r²SCAN run on TaReO6 (Pc, no. 7) finished: cell volume per atom = 13.6 A^3/atom
r2SCAN+rVV10 run on Cs2PtSe2 (Immm, no. 71) finished: cell volume per atom = 31.6 A^3/atom
HSE06 run on Ca3CdO4 (P4/nmm, no. 129) finished: calculated Eg^dir = 2.52 eV, calculated electronic band gap Eg with SOC included = 2.01 eV
r²SCAN run on La3Ge2Si (Cmcm) finished: G = 42 GPa, modulus of elasticity = 105 GPa